Calculated properties

compound & symmetry & system & method & remark & result \\
\hline
Ga$_3$InSe$_3$S & P3m1 & pressure: 4.5 GPa & PBEsol+D3(BJ) & - & theoretical smallest direct gap 0.781 eV \\
ordered PbS$_{0.6}$Te$_{0.4}$ & R-3m & (0001) plane strained biaxially by +1.6%, remaining dimensions unchanged & DFT (PBEsol) & - & hole mass (harmonic mean over directions) 0.128 m_e; energy relative to the unstrained cell 5.116 meV/atom; mean in-plane stress, positive in tension 1.782 GPa \\
iron disilicide (FeSi$_2$) & P4/mmm & uniaxial ε_[100] = +1.5%, ε$_⊥$ = 0 & PET-OMat-S (machine-learned potential) & - & lowest optical phonon at the zone centre (negative if imaginary) 209.9 cm⁻¹ \\
fcc nickel & - & - & PW91 & doubtful: the average over energy may be far from the value at the Fermi level itself, and can even change the other way & density of states within about 0.4 eV of the Fermi level 2.160 states/eV per atom \\